DFT results

N2 adsorbate on Rh(111) precovered with ethylcyclopentadienyl at an areal density of 1.9 nm⁻², 1.57 nm² cell
functional: optB88-vdW//rev-vdW-DF2
remark: the same calculation in rev-vdW-DF2 missed its lab check on clean surfaces
adsorption energy (negative if bound): -0.65 eV